Simulation summary

[r2SCAN+rVV10] Pb3PO2F7 (Pm): E_form = -2.54 eV/atom
[r²SCAN] tetragonal cesium lanthanum titanium oxide (Cs₂La₂Ti₃O₁₀) (I4/mmm, No. 139): E_form = -3.28 eV/atom